1. Pt(cod)* + O* → Pt(cyclo[CH<sub>2</sub>CH<sub>2</sub>CHCHCH<sub>2</sub>CHCHCH])* + OH* on Pt(111), cod: 1,5-cyclooctadiene: RPBE//rev-vdW-DF2 activation barrier with respect to the separately adsorbed reactants 1.47 eV
2. O vacancy near the amorphous SiO<sub>2</sub>/β-Ga<sub>2</sub>O<sub>3</sub>(010) interface, 3.7 Å into the β-Ga2O3 from interface 1, at a site bonded to 3 Ga, Fermi level at the VBM of β-Ga2O3, against O2 molecules: HSE06 hybrid DFT (remark: one site in one model; not checked against measurements) formation energy, charge state +2 -1.52 eV, formation energy, charge state +1 1.82 eV, formation energy, charge state 0 4.64 eV
3. clean (-111) surface of monoclinic ZrO<sub>2</sub>, ordered monolayer of C6H6O (R-OH → RO* + H*, R = phenyl, H* on a surface anion): BEEF-vdW on rev-vdW-DF2 geometries (remark: this kind of calculation missed its lab check) grafting density σ with the lower energy per molecule (tested at 2.25 and 4.51) 2.25 molecules/nm²
4. amorphous phase of In-Ga-Zn-O with 3:2:1 cation stoichiometry, O atom (neighbours Ga at 1.91 Å (which has 4 O), Ga at 2.02 Å (6 O), In at 2.16 Å (4 O), In at 2.29 Å (6 O); 2.45 Å from the defect) at interstitial H (charge -1; as H on metal; nearest metals Ga at 1.7 Å, In at 2.1 Å, In at 2.1 Å, In at 2.9 Å and Ga at 3.2 Å): HSE06 ΔSCF on r²SCAN geometries (remark: not checked against measurements; a learned potential made the glass; usually not the lowest form at this charge; without the cell's charged background, about 0.2 eV higher per unit of positive charge) O 1s core-level binding energy shift relative to the O average in the defect-free film 0.14 eV
5. gas-phase ligand exchange In(CH3)3 + Al(N(CH3)2)3 → In(N(CH3)2)(CH3)2 + Al(N(CH3)2)2(CH3): collision-limit rate theory on ωB97M-V//ωB97X-D3(BJ) (remark: not checked against measurements; no saddle was found, and the real rate may be far lower; the pair may be trapped as a complex) log₁₀ of the upper-bound fraction of reactive collisions at 100 °C (infinite-pressure limit) -4.7, log₁₀ of the upper-bound fraction of reactive collisions at 200 °C (infinite-pressure limit) -3.7, log₁₀ of the upper-bound fraction of reactive collisions at 300 °C (infinite-pressure limit) -2.9, log₁₀ of the upper-bound fraction of reactive collisions at 400 °C (infinite-pressure limit) -2.4
6. α-cristobalite SiO2(101) with 4.9 single silanols per nm², band of the bend of CH bonded to two O (the lower in wavenumber of 2 such; one mode per cell) at the reacting site after the step O-Ru(C5H5)* + HCOOH → O-Ru(O2CH)* + CpH (earlier: RuCp2 binds at O-H and loses Cp as CpH), 1.6 nm² cell: r²SCAN+rVV10 (remark: not checked against measurements; the product may have lower forms) surface-normal component of the infrared intensity per cell 0.2 km/mol
7. amorphous In-Ga oxide (In:Ga = 1:1), O atom (bonded to 2 In and 2 Ga; 2.81 Å from the defect) at interstitial H (charge -1; as H on metal; nearest metals Ga at 1.5 Å, Ga at 1.7 Å, Ga at 2.9 Å, In at 3.0 Å and In at 3.3 Å): LAK on r²SCAN geometries (remark: such values missed their lab check; a learned potential made the glass; usually not the lowest form at this charge) ¹⁷O quadrupolar coupling constant C_Q 2.42 MHz
8. Ni<sub>3</sub>Si (Pm-3m, #221), L1₂, (111) plane, [11-2] shear direction, other stresses zero: GGA-PBEsol (remark: past the first instability in r2SCAN) true stress in shear at 7% strain 5.82 GPa, true stress in shear at 10.5% strain 7.65 GPa, true stress in shear at 14% strain 8.61 GPa, true stress in shear at 15.8% strain 8.72 GPa, true stress in shear at 17.5% strain 8.63 GPa, true stress in shear at 19.2% strain 8.35 GPa
9. short-circuited TiN(111)/Al<sub>0.67</sub>Sc<sub>0.33</sub>N(0001)/TiN(111) capacitor with a wurtzite film and Ti-terminated electrodes, d = 8 cation planes, chain-ordered alloy, rock-salt TiN strained to the film, ideal abrupt interfaces, one domain, W for the metal of the first electrode plane at the top interface, polarized away from the top interface: r²SCAN+rVV10 (remark: the same calculation in HSE06 missed its lab check; the electrode is strained by up to 5.6%; an electrode reconstructed) electron barrier height for polarization directed away from the interface 0.74 eV, electron SBH at the interface on the head side of the polarization vector 1.72 eV, E<sub>F</sub> − E<sub>V</sub> at the interface that the polarisation points away from 2.65 eV, E<sub>F</sub> − E<sub>V</sub> at the interface that the polarisation points towards 1.67 eV
10. O_i in amorphous In<sub>2</sub>O<sub>3</sub>, site where the 0 charge state forms a peroxide anion, each O coordinated to two In, at 2.12 and 2.20 Å for one O and 2.17 and 2.21 Å for the other: DD-PBE0 (remark: a learned potential made the glass; not checked against measurements, and a related check on crystals missed; one site in one model; includes a lasting rearrangement of the glass) charge-state transition level (-2/0) under the CBM 0.96 eV, charge-state transition level (-2/0) referenced to the VBM 1.71 eV
11. bare Cr2O3(01-12), reaction Cr* + NbCl5(g) → [1 Nb in Cr's place, with 2 Cl adsorbed]* + CrCl3(g) at a top Cr atom (originally bonded to 5 O), 1.32 nm² cell: ωB97M-V//r²SCAN+rVV10 (remark: not checked against measurements) reaction energy for the conversion step -1.62 eV
12. GaN, (F<sub>N</sub>–S<sub>N</sub>) defect complex, total spin moment of 1 μB in the +2 charge state and 0 μB in the +1 charge state: HSE06 + one-dimensional multiphonon theory (remark: one charge is never the lowest (negative U); the pair isn't bound at some charges; near or past the s-wave limit, so it only shows fast capture; such values missed their lab check badly, and real capture can be far faster) electron-capture cross section of the +2 charge state at room temperature, direct multiphonon process 2e-13 cm², electron-capture cross section of the +2 charge state at 150 K, direct multiphonon process 1.6e-13 cm², electron-capture cross section of the +2 charge state at 450 K, direct multiphonon process 2.5e-13 cm², C<sub>n</sub> (300 K, direct multiphonon capture, defect charge q = +2 before capture) 5.2e-06 cm³/s, local Arrhenius activation energy of the electron-capture cross-section σ<sub>n</sub> at about 300 K, trap charge +2 before capture 0.01 eV
13. GaSb (F-43m, #216), Ga recoil, [-1 1 0.2] knock-on in a 144-atom cell at 0 K, 4-fold coordinated by Sb, launched 43° from the vector to a bonded neighbour, initial line of flight passing 0.6 Å from the Ga atom 4.3 Å ahead: r²SCAN molecular dynamics (remark: not checked against measurements) threshold displacement energy for any permanent damage 7.24 eV, displacement threshold energy E<sub>d</sub> for creating a Frenkel pair of any atom 7.24 eV
14. α-Al<sub>2</sub>O<sub>3</sub> (R-3c, #167), (Ca<sub>Al</sub>–Ge<sub>Al</sub>) defect complex, defect charge -1, electron spin 1/2, point symmetry ~C3: HSE06 hybrid DFT (remark: this charge is never the stable one) summed spin population Σρ(Al) 0.02 electrons, summed spin population Σρ(Ca) 0.00 electrons, summed spin population Σρ(Ge) 0.40 electrons, summed spin population Σρ(O) 0.58 electrons
15. amorphous gallium-zinc oxide (1:2 Ga:Zn), O atom (bonded to 4 Zn; 3.38 Å from the defect) at interstitial H (charge -1; as a hydroxyl; nearest metals Zn at 2.4 Å, Zn at 2.6 Å, Zn at 2.6 Å, Zn at 2.6 Å and Zn at 2.7 Å): r2SCAN meta-GGA (remark: not checked against measurements; a learned potential made the glass; metals trap two of the electrons, and in HSE06 such forms are almost never as stable as charge +1; includes a lasting rearrangement of the glass; without the cell's charged background, about 0.2 eV higher per unit of positive charge; with the core hole its sign may differ) O 1s binding energy shift in the initial-state approximation, relative to the O mean in the pristine film 0.33 eV, initial-state contribution to the O 1s binding energy shift, referenced to the same atom with no defect present -0.18 eV
16. S-adsorbed W(110) (θ = 10.6 S/nm², initially adsorbate-free surface), surface unit cell of 0.85 nm²: r²SCAN+rVV10 number of broken back bonds per cell 0
17. gaseous MgCp(vinyl), name: (cyclopentadienyl)(vinyl)magnesium: binary-encounter-Bethe (BEB) theory on Hartree-Fock orbitals with an ωB97M-V threshold (remark: not checked against measurements) ionization rate constant K<sub>iz</sub> for Maxwellian electrons at T<sub>e</sub> = 2 eV 8.9e-16 m³/s, ionization rate constant K<sub>iz</sub> for Maxwellian electrons at T<sub>e</sub> = 3 eV 5.8e-15 m³/s, ionization rate constant K<sub>iz</sub> for Maxwellian electrons at T<sub>e</sub> = 5 eV 3.1e-14 m³/s, ionization rate constant K<sub>iz</sub> for Maxwellian electrons at T<sub>e</sub> = 10 eV 1.4e-13 m³/s
18. amorphous phase of In-Ga-Zn-O with 2:1:3 cation stoichiometry, Zn atom (bonded to 4 O at 1.92 to 2.18 Å), non-defective cell, melt-quench realization 4: LAK on r²SCAN geometries (remark: such values missed their lab check; a learned potential made the glass) ⁶⁷Zn C_Q -30.3 MHz
19. diamond cubic Si (Fd-3m), Au on Si's site next to interstitial Cr, net spin 3 μB at charge 0 and 4 μB at charge -1: HISS (remark: from an extrapolated curve; such barriers missed their lab check, and real ones can be far lower) classical activation energy for electron capture at charge 0, from the CC diagram 0.04 eV, hole capture barrier E<sub>b</sub> (classical, CCD, initial charge state q = -1) 1.87 eV
20. elementary step CH<sub>3</sub>CH<sub>2</sub>I* → CH<sub>2</sub>CH<sub>2</sub>I* + H* on C<sub>2</sub>H<sub>5</sub>-covered Ru(0001) with 4.9 preadsorbed C<sub>2</sub>H<sub>5</sub> per nm², 1.02 nm² surface supercell: optB88-vdW//rev-vdW-DF2 (remark: the same calculation in rev-vdW-DF2 missed its lab check on clean surfaces' barriers; the layer has a lower arrangement that the search missed; the barrier may be too high, as the path starts above the reactants' lowest state; the search may have missed a lower arrangement of the layer; any barrier to entering the layer is left out) transition-state energy relative to the gas-phase reactant 0.22 eV
21. Rh interstitial in a-Ta<sub>2</sub>O<sub>5</sub>, for q = +1, averaged over cells with only the lowest-energy site of each counted: r2SCAN meta-GGA (remark: this method missed its lab check; a learned potential made the glass) shortest interatomic distance from Rh 2.01 Å
22. HfO<sub>4</sub>Zr (Pc, #7), (La<sub>Hf</sub>–H<sub>i</sub>) defect complex, polar orthorhombic phase, Hf and Zr in alternate (001) planes, charge -2, atom: O with 2 Zr at 2.07 to 2.29 Å, 1 Hf at 2.14 Å, 1 La at 2.31 Å and 2 O at 2.38 to 2.39 Å, 2.2 Å from the defect: r2SCAN meta-GGA net Bader charge on O in the ground state -1.33 e, defect-induced change in the Bader charge on oxygen -0.01 e
23. dissociation of adsorbed AlClI<sub>2</sub> into AlI<sub>2</sub>* and Cl* on Al-terminated NiAl(100): RPBE//rev-vdW-DF2 (remark: this method puts whole depositions too far uphill; an adsorbate has partly split) ΔE<sub>rxn</sub> (species adsorbed separately) 0.05 eV
24. ferroelectric orthorhombic HfO<sub>2</sub>, (Si<sub>Hf</sub>–Zr<sub>Hf</sub>) defect complex, charge +1, spin 1/2, about C1 symmetry, nucleus: O with 1 Si at 1.78 Å, 1 Hf at 2.48 Å and 1 Zr at 2.71 Å, with the most spin: HSE06 hybrid DFT (remark: the electron may be partly the host's own) ¹⁷O principal hyperfine coupling constant (smallest in magnitude) 60.1 MHz, intermediate-magnitude principal value of the ¹⁷O hyperfine tensor 60.5 MHz, ¹⁷O HFC principal value A<sub>ii</sub> (greatest in magnitude) -275 MHz, core correction A<sub>1c</sub> to the ¹⁷O Fermi-contact hyperfine coupling 95.9 MHz
25. HfSiO4 (I41/amd), Co on Hf's site, in its lowest form at each charge: r2SCAN meta-GGA (remark: a doubtful electronic state; not checked against measurements) charge-state transition level (-1/0) referenced to the VBM 0.67 eV, pressure derivative of the (0/-1) level position above the valence-band maximum 15 meV/GPa, pressure derivative of the (0/-1) level depth below the conduction-band minimum 9 meV/GPa
26. N<sub>2</sub> interstitial in amorphous Ga-Zn oxide with a cation ratio of Ga:Zn = 1:1: r2SCAN meta-GGA (remark: a learned potential made the glass; not checked against measurements; a lower hop is often missed; one hop doesn't show how mobile it is) standard deviation across sites adjoining voids of the lowest barrier height ΔE‡ for one-step relocation of N<sub>2</sub> (net charge 0) 0.39 eV
27. monoclinic Ga<sub>2</sub>O<sub>3</sub>, (Be<sub>Ga</sub>–Be<sub>Ga</sub>) defect complex, charge -1, spin 1/2, on the Ga site with 4 O at a mean 1.84 Å and the Ga site with 4 O at a mean 1.84 Å, about Cs symmetry, nucleus: Ga with 6 O at 1.92 to 2.21 Å, 4.41 Å from the atom with the most spin, mean of 2 alike: r²SCAN on HSE06 geometries (remark: the isotropic part lacks core polarization; in a test radical the isotropic part was over 25% off the all-electron value) ⁶⁹Ga isotropic hyperfine coupling -3.44 MHz, anisotropic part (A∥ − a<sub>iso</sub>)/2 of the ⁶⁹Ga hyperfine interaction 0.60 MHz
28. MgSe<sub>8</sub>Zn<sub>7</sub> (F-43m, #216), K<sub>Mg</sub> center, ordered alloy: DD-RSH-CAM (remark: a charge may not be stable; this method missed its lab check) most positive stable charge 3 e
29. second transition state in the aqueous cleavage of the Zr-N bond of ZrF3-NH2 (a cluster model of the oxidised surface of a nitride of Zr) by HF with H3O⁺, 3 further explicit waters, etchant at 1 mol/L, its parts already together, a path on which the metal first binds the new group; at this point: Zr-N breaks and H transfer: B3LYP-D4/C-PCM distance between the central Zr and the leaving N 3.031 Å, magnitude of the unstable-mode frequency 166 cm^-1
30. surface reaction Nb(CH<sub>3</sub>)<sub>3</sub>Cl<sub>2</sub>(a) → Nb(CH<sub>3</sub>)<sub>3</sub>Cl(a) + Cl(a) on the Si termination of NbSi<sub>2</sub>(10-12) in the presence of 13.7 preadsorbed Si atoms per nm², 1.53 nm² surface supercell: harmonic transition-state theory on RPBE//rev-vdW-DF2 (remark: the layer has a lower arrangement that the search missed; the barrier may be too high, as the path starts above the reactants' lowest state; may be too fast, as any rise to the separated fragments isn't counted) reactive sticking coefficient at 300 °C (log10) -18.8
31. gas-phase abstraction pathway from SiH<sub>2</sub>Cl<sub>2</sub> + GeH<sub>3</sub> to SiH<sub>2</sub>Cl + GeH<sub>3</sub>Cl: transition-state theory with Eckart tunneling on r²SCAN-D4//ωB97X-D3(BJ) log10 k at 100 °C (high-pressure limit, k in cm³ molecule⁻¹ s⁻¹) -24.8, log10 k at 200 °C (high-pressure limit, k in cm³ molecule⁻¹ s⁻¹) -22.4, log10 k at 300 °C (high-pressure limit, k in cm³ molecule⁻¹ s⁻¹) -20.8, log10 k at 400 °C (high-pressure limit, k in cm³ molecule⁻¹ s⁻¹) -19.6
32. adsorbate-free Ta (110) facet, Cl atom (in Cl4Ta; bonded to Ta, and to Ta of the surface; one of 2 alike) of the adsorbed product of the step TaCl5 → TaCl4* + Cl*, surface coverage 0.81 nm⁻²: r²SCAN on r²SCAN+rVV10 geometries (remark: the product may have lower forms) net Bader charge of the chlorine atom in the ground state -0.67 e, final-state Bader charge of Cl, including the core-hole charge -0.10 e, adsorbate Bader electron gain in the core-hole state (overstates charge transfer) 0.69